μ-Ta₇Co₆, +3% strain applied along the [0001] axis by TASK => density of states within about 0.4 eV of the Fermi level 1.032 states/eV per atom
B₂SbAs (Cm, No. 8) by GW (G0W0 from r2SCAN) => calculated smallest direct gap 1.321 eV